Computed values

r2SCAN meta-GGA run on Ba2PtZn6Al (R-3m, no. 166) finished: average Bader volume of Ba = 29.0 Å³, average Bader volume of Pt = 27.0 Å³, average Bader volume of Zn = 20.2 Å³, average Bader volume of Al = 19.4 Å³
r2SCAN meta-GGA run on HfS2 (P21/m, no. 11) finished: average Bader volume of Hf = 12.4 Å³, average Bader volume of S = 23.9 Å³
r2SCAN meta-GGA run on CaCu2Si8O20 (P-421c) finished: average Bader volume of Ca = 11.7 Å³, average Bader volume of Cu = 11.7 Å³, average Bader volume of Si = 2.7 Å³, average Bader volume of O = 16.7 Å³
r2SCAN meta-GGA run on K2Bi2O5 (P1) finished: average Bader volume of K = 21.1 Å³, average Bader volume of Bi = 20.9 Å³, average Bader volume of O = 18.2 Å³
r2SCAN meta-GGA run on Li3Mg2PdO6 (C2/m, no. 12) finished: average Bader volume of Li = 3.0 Å³, average Bader volume of Mg = 4.4 Å³, average Bader volume of Pd = 10.3 Å³, average Bader volume of O = 13.5 Å³
r2SCAN meta-GGA run on Ba2Pd6PtP (C2/m, no. 12) finished: average Bader volume of Ba = 25.7 Å³, average Bader volume of Pd = 20.3 Å³, average Bader volume of Pt = 25.0 Å³, average Bader volume of P = 14.5 Å³
r2SCAN meta-GGA run on Mg8Pd2Au (C2/m) finished: average Bader volume of Mg = 7.6 Å³, average Bader volume of Pd = 49.0 Å³, average Bader volume of Au = 50.3 Å³
r2SCAN meta-GGA run on Rh5GeSi2 (Pbam, no. 55) finished: average Bader volume of Rh = 15.5 Å³, average Bader volume of Ge = 11.4 Å³, average Bader volume of Si = 10.0 Å³
r2SCAN meta-GGA run on Ba6Tc2ON6 (R-3, no. 148) finished: average Bader volume of Ba = 26.5 Å³, average Bader volume of Tc = 21.1 Å³, average Bader volume of O = 15.8 Å³, average Bader volume of N = 17.7 Å³
r2SCAN+rVV10 run on ordered GdOBr0.5Cl0.5 (P4mm, no. 99) finished: average Bader volume of Gd = 15.2 Å³, average Bader volume of O = 12.0 Å³, average Bader volume of Br = 30.1 Å³, average Bader volume of Cl = 25.9 Å³
r2SCAN+rVV10 run on C11H17N5O5 (C2, no. 5) finished: average Bader volume of C = 7.4 Å³, average Bader volume of H = 4.9 Å³, average Bader volume of O = 15.9 Å³, average Bader volume of N = 14.5 Å³
r2SCAN+rVV10 run on LaBr3 (Cmcm, no. 63) finished: average Bader volume of La = 21.0 Å³, average Bader volume of Br = 33.9 Å³
r2SCAN meta-GGA run on ScRh4Sn2 (R-3m) finished: average Bader volume of Sc = 9.3 Å³, average Bader volume of Rh = 19.6 Å³, average Bader volume of Sn = 16.7 Å³
r2SCAN meta-GGA run on Ba2Pd2Ag15 (R-3m, no. 166) finished: average Bader volume of Ba = 26.0 Å³, average Bader volume of Pd = 19.6 Å³, average Bader volume of Ag = 19.5 Å³
r2SCAN meta-GGA run on Ca2RuZnN (P4/mmm, no. 123) finished: average Bader volume of Ca = 13.5 Å³, average Bader volume of Ru = 25.5 Å³, average Bader volume of Zn = 28.6 Å³, average Bader volume of N = 12.6 Å³
r2SCAN+rVV10 run on AlS (R-3m) finished: average Bader volume of Al = 8.2 Å³, average Bader volume of S = 32.3 Å³
r2SCAN+U run on Rb4Np3O10 (I4/mmm, no. 139) finished: average Bader volume of Rb = 24.1 Å³, average Bader volume of Np = 14.9 Å³, average Bader volume of O = 15.2 Å³
r2SCAN+rVV10 run on NiTh5Se4 (I4/m, no. 87) finished: average Bader volume of Ni = 25.8 Å³, average Bader volume of Th = 24.3 Å³, average Bader volume of Se = 28.0 Å³
r2SCAN+rVV10 run on Fr2KAmCl6 (Fm-3m, no. 225) finished: average Bader volume of Fr = 47.3 Å³, average Bader volume of K = 18.8 Å³, average Bader volume of Am = 19.2 Å³, average Bader volume of Cl = 36.6 Å³
r2SCAN+U+rVV10 run on Rb2KMnCl6 (P21/c) finished: average Bader volume of Rb = 28.3 Å³, average Bader volume of K = 20.0 Å³, average Bader volume of Mn = 9.5 Å³, average Bader volume of Cl = 33.5 Å³
r2SCAN meta-GGA run on ordered SrPt2In1.5Ga0.5 (P-4m2, no. 115) finished: average Bader volume of Sr = 19.3 Å³, average Bader volume of Pt = 28.1 Å³, average Bader volume of In = 19.6 Å³, average Bader volume of Ga = 17.5 Å³
r2SCAN meta-GGA run on BaSrMgF6 (P-31c, no. 163) finished: average Bader volume of Ba = 26.6 Å³, average Bader volume of Sr = 17.5 Å³, average Bader volume of Mg = 4.5 Å³, average Bader volume of F = 17.9 Å³
r2SCAN+rVV10 run on Sr2NAt (R-3m) finished: average Bader volume of Sr = 19.8 Å³, average Bader volume of N = 24.4 Å³, average Bader volume of At = 46.6 Å³
r2SCAN meta-GGA run on Eu3ZnNb2O9 (P-3m1, no. 164) finished: average Bader volume of Eu = 17.7 Å³, average Bader volume of Zn = 7.9 Å³, average Bader volume of Nb = 8.7 Å³, average Bader volume of O = 12.7 Å³
r2SCAN meta-GGA run on cubic Rb2GeF6 (Fm-3m) finished: average Bader volume of Rb = 25.2 Å³, average Bader volume of Ge = 5.4 Å³, average Bader volume of F = 15.7 Å³
r2SCAN+U run on Cd2Co3O8 (P-1, no. 2) finished: average Bader volume of Cd = 14.8 Å³, average Bader volume of Co = 6.7 Å³, average Bader volume of O = 11.4 Å³
r2SCAN meta-GGA run on Sc6C2AsS3 (C2/m, no. 12) finished: average Bader volume of Sc = 10.2 Å³, average Bader volume of C = 19.1 Å³, average Bader volume of As = 26.2 Å³, average Bader volume of S = 24.6 Å³
r2SCAN meta-GGA run on Sc6NiSn2 (P-62m, no. 189) finished: average Bader volume of Sc = 14.2 Å³, average Bader volume of Ni = 33.7 Å³, average Bader volume of Sn = 39.6 Å³
r2SCAN+rVV10 run on Ba2PtSe (R-3m, no. 166) finished: average Bader volume of Ba = 27.4 Å³, average Bader volume of Pt = 40.2 Å³, average Bader volume of Se = 41.2 Å³
r2SCAN+rVV10 run on Hg3SnO2F6 (P-3m1) finished: average Bader volume of Hg = 21.4 Å³, average Bader volume of Sn = 9.3 Å³, average Bader volume of O = 15.0 Å³, average Bader volume of F = 15.9 Å³
r2SCAN meta-GGA run on VCr2Si (Ama2, no. 40) finished: average Bader volume of V = 9.8 Å³, average Bader volume of Cr = 11.1 Å³, average Bader volume of Si = 15.1 Å³
r2SCAN+rVV10 run on C10H18CaCl2N2O4 (P21/c) finished: average Bader volume of Ca = 12.2 Å³, average Bader volume of C = 7.4 Å³, average Bader volume of O = 17.1 Å³, average Bader volume of N = 10.3 Å³, average Bader volume of H = 5.5 Å³, average Bader volume of Cl = 34.9 Å³